[evGW0@r²SCAN] zinc-blende indium phosphide: calculated E_gap = 1.41 eV; vs lab value: band gap = 1.3 eV (p-type)